Computed values

Task: estimate the r²SCAN on HSE06 geometries result for Au on Si's site next to Se on Si's site in diamond cubic Si (space group Fd-3m) (charge +1, spin 1, about C3v symmetry, nucleus: Si with 4 Si at 2.33 to 2.36 Å, 3.74 Å from the atom with the most spin, mean of 3 alike) (remark: the ground state is unsure).
Answer: Voronoi atomic spin population ρ 0.006 electrons